Simulation summary

compound; system; functional; remark; result
O vacancy decorated with NH near the interface of amorphous HfO2 on amorphous InGaZn4O7; 0.6 Å deep in a-InGaZn4O7, measured from interface 1; r2SCAN; "one site in one model; a metastable level in HSE06; the glass itself may hold the carrier; the passivant doesn't stay bonded at the defect; includes a wider rearrangement of the stack; the same calculation in HSE06 missed its lab check"; (+4/+3) charge transition level above the VBM of amorphous InGaZn4O7 0.41 eV
near-interface oxygen vacancy in a-Al2O3/a-InGaZn4O7; layer: amorphous InGaZn4O7, distance from interface 1: 1.0 Å, bonded atoms: 1 Al + 2 Ga + 1 Zn; HISS; "one site in one model; a metastable level in HSE06; not converged with the cell's size; the same calculation in HSE06 missed its lab check"; (+1/0) charge transition level above the VBM of amorphous InGaZn4O7 2.27 eV